Calculated properties

| crystal | symmetry | functional | result |
|---|---|---|---|
| CaAu4Ge2 | #12 | DFT-r2SCAN | unscreened Drude plasma energy 4.12 eV; unscreened plasma energy (minimum over polarisation directions) 3.08 eV; energy of the lowest-lying plasmon 11.78 eV; plasmonic quality factor −ε1/ε2 at 633 nm 0.17; solar absorptance αs (opaque) 40 %; visible transmittance T_vis at a film thickness of 10 nm 20 % |
| Mg2CuAu4 | #139 | DFT-r2SCAN | unscreened Drude plasma energy 6.40 eV; unscreened plasma energy (minimum over polarisation directions) 6.11 eV; plasmonic quality factor −ε1/ε2 at 633 nm 1.2; solar absorptance αs (opaque) 23 %; visible transmittance T_vis at a film thickness of 10 nm 31 %; hyperbolic bandwidth 0.00 eV |
| ZrNbMn2 | #123 | DFT-r2SCAN | unscreened Drude plasma energy 4.84 eV; unscreened plasma energy (minimum over polarisation directions) 3.61 eV; energy of the lowest-lying plasmon 11.76 eV; solar absorptance αs (opaque) 43 %; visible transmittance T_vis at a film thickness of 10 nm 27 %; hyperbolic bandwidth 0.00 eV |
| Y4CTe2S | P2/m | DFT-r2SCAN | unscreened Drude plasma energy 2.67 eV; unscreened plasma energy (minimum over polarisation directions) 1.72 eV; energy of the lowest-lying plasmon 16.33 eV; solar absorptance αs (opaque) 64 %; visible transmittance T_vis at a film thickness of 10 nm 49 %; hyperbolic bandwidth 0.03 eV |
| CoIrAl2 | P4/mmm | DFT-r2SCAN | unscreened Drude plasma energy 4.49 eV; unscreened plasma energy (minimum over polarisation directions) 4.07 eV; energy of the lowest-lying plasmon 21.37 eV; solar absorptance αs (opaque) 47 %; visible transmittance T_vis at a film thickness of 10 nm 28 %; hyperbolic bandwidth 0.00 eV |
| MgZrAl | #189 | DFT-r2SCAN | unscreened Drude plasma energy 2.55 eV; unscreened plasma energy (minimum over polarisation directions) 1.28 eV; energy of the lowest-lying plasmon 15.04 eV; solar absorptance αs (opaque) 43 %; visible transmittance T_vis at a film thickness of 10 nm 20 %; hyperbolic bandwidth 0.00 eV |
| LaHg3 | #194 | DFT-r2SCAN | unscreened Drude plasma energy 4.16 eV; energy of the lowest-lying plasmon 10.59 eV; plasmonic quality factor −ε1/ε2 at 633 nm 0.62; solar absorptance αs (opaque) 35 %; visible transmittance T_vis at a film thickness of 10 nm 39 %; hyperbolic bandwidth 0.00 eV |
| Nb2Ni2Pd | P4/mbm | DFT-r2SCAN | unscreened Drude plasma energy 3.56 eV; unscreened plasma energy (minimum over polarisation directions) 3.06 eV; energy of the lowest-lying plasmon 15.48 eV; solar absorptance αs (opaque) 42 %; visible transmittance T_vis at a film thickness of 10 nm 15 %; hyperbolic bandwidth 0.00 eV |
| Zr5Pb3As | P63/mcm | DFT-r2SCAN | unscreened Drude plasma energy 2.76 eV; unscreened plasma energy (minimum over polarisation directions) 2.41 eV; energy of the lowest-lying plasmon 16.22 eV; solar absorptance αs (opaque) 48 %; visible transmittance T_vis at a film thickness of 10 nm 26 %; hyperbolic bandwidth 0.00 eV |
| AgCoTe2 | #166 | r2SCAN+rVV10 | unscreened Drude plasma energy 2.29 eV; unscreened plasma energy (minimum over polarisation directions) 1.92 eV; energy of the lowest-lying plasmon 0.64 eV; transparency bandwidth above the plasmon resonance 0.12 eV; solar absorptance αs (opaque) 60 %; visible transmittance T_vis at a film thickness of 10 nm 35 % |
| AcZnAl3 | #107 | DFT-r2SCAN | unscreened Drude plasma energy 3.66 eV; unscreened plasma energy (minimum over polarisation directions) 2.97 eV; energy of the lowest-lying plasmon 13.35 eV; solar absorptance αs (opaque) 37 %; visible transmittance T_vis at a film thickness of 10 nm 14 %; hyperbolic bandwidth 0.00 eV |
| CrNi9In2 | #123 | DFT-r2SCAN | unscreened Drude plasma energy 2.78 eV; unscreened plasma energy (minimum over polarisation directions) 2.28 eV; energy of the lowest-lying plasmon 12.51 eV; plasmonic quality factor −ε1/ε2 at 633 nm 0.65; solar absorptance αs (opaque) 31 %; visible transmittance T_vis at a film thickness of 10 nm 22 % |
| Sr2YRh4Sb3 | #115 | DFT-r2SCAN | unscreened Drude plasma energy 2.63 eV; unscreened plasma energy (minimum over polarisation directions) 2.58 eV; energy of the lowest-lying plasmon 13.78 eV; solar absorptance αs (opaque) 51 %; visible transmittance T_vis at a film thickness of 10 nm 35 %; hyperbolic bandwidth 0.00 eV |
| ZrMn2Al5 | I4/mmm | DFT-r2SCAN | unscreened Drude plasma energy 3.03 eV; unscreened plasma energy (minimum over polarisation directions) 2.05 eV; energy of the lowest-lying plasmon 17.14 eV; solar absorptance αs (opaque) 44 %; visible transmittance T_vis at a film thickness of 10 nm 20 %; hyperbolic bandwidth 0.00 eV |
| Ca3Zn2Ga3 | Cmcm | DFT-r2SCAN | unscreened Drude plasma energy 3.68 eV; unscreened plasma energy (minimum over polarisation directions) 2.94 eV; energy of the lowest-lying plasmon 12.61 eV; plasmonic quality factor −ε1/ε2 at 633 nm 0.36; solar absorptance αs (opaque) 40 %; visible transmittance T_vis at a film thickness of 10 nm 26 % |
| La2Pd4Pt2Ge | I4/mmm | DFT-r2SCAN | unscreened Drude plasma energy 2.43 eV; unscreened plasma energy (minimum over polarisation directions) 2.11 eV; energy of the lowest-lying plasmon 10.80 eV; solar absorptance αs (opaque) 46 %; visible transmittance T_vis at a film thickness of 10 nm 29 %; hyperbolic bandwidth 0.00 eV |
| Ti2NiZn3 | #191 | DFT-r2SCAN | unscreened Drude plasma energy 3.18 eV; unscreened plasma energy (minimum over polarisation directions) 2.49 eV; energy of the lowest-lying plasmon 14.96 eV; plasmonic quality factor −ε1/ε2 at 633 nm 0.18; solar absorptance αs (opaque) 41 %; visible transmittance T_vis at a film thickness of 10 nm 22 % |
| Sc2RhAu | #123 | DFT-r2SCAN | unscreened Drude plasma energy 6.28 eV; unscreened plasma energy (minimum over polarisation directions) 5.41 eV; energy of the lowest-lying plasmon 12.01 eV; plasmonic quality factor −ε1/ε2 at 633 nm 0.37; solar absorptance αs (opaque) 39 %; visible transmittance T_vis at a film thickness of 10 nm 50 % |
| Lu2Pd2In | #127 | DFT-r2SCAN | unscreened Drude plasma energy 3.79 eV; unscreened plasma energy (minimum over polarisation directions) 3.32 eV; energy of the lowest-lying plasmon 13.47 eV; plasmonic quality factor −ε1/ε2 at 633 nm 0.43; solar absorptance αs (opaque) 37 %; visible transmittance T_vis at a film thickness of 10 nm 32 % |
| Ru2SnSi | #123 | DFT-r2SCAN | unscreened Drude plasma energy 5.27 eV; unscreened plasma energy (minimum over polarisation directions) 4.45 eV; energy of the lowest-lying plasmon 20.68 eV; solar absorptance αs (opaque) 45 %; visible transmittance T_vis at a film thickness of 10 nm 23 %; hyperbolic bandwidth 0.00 eV |
| SrPt2AlSi | #129 | DFT-r2SCAN | unscreened Drude plasma energy 4.93 eV; unscreened plasma energy (minimum over polarisation directions) 3.87 eV; energy of the lowest-lying plasmon 14.94 eV; plasmonic quality factor −ε1/ε2 at 633 nm 1.1; solar absorptance αs (opaque) 33 %; visible transmittance T_vis at a film thickness of 10 nm 43 % |
| Sc4NiRh3 | #123 | DFT-r2SCAN | unscreened Drude plasma energy 4.52 eV; unscreened plasma energy (minimum over polarisation directions) 3.96 eV; energy of the lowest-lying plasmon 11.34 eV; plasmonic quality factor −ε1/ε2 at 633 nm 0.53; solar absorptance αs (opaque) 41 %; visible transmittance T_vis at a film thickness of 10 nm 48 % |
| La2AgGa | #123 | DFT-r2SCAN | unscreened Drude plasma energy 3.69 eV; unscreened plasma energy (minimum over polarisation directions) 3.32 eV; energy of the lowest-lying plasmon 10.88 eV; plasmonic quality factor −ε1/ε2 at 633 nm 0.36; solar absorptance αs (opaque) 39 %; visible transmittance T_vis at a film thickness of 10 nm 27 % |
| BaGa2Al2 | P4/nmm | DFT-r2SCAN | unscreened Drude plasma energy 4.00 eV; unscreened plasma energy (minimum over polarisation directions) 1.85 eV; energy of the lowest-lying plasmon 12.04 eV; solar absorptance αs (opaque) 40 %; visible transmittance T_vis at a film thickness of 10 nm 14 %; hyperbolic bandwidth 0.00 eV |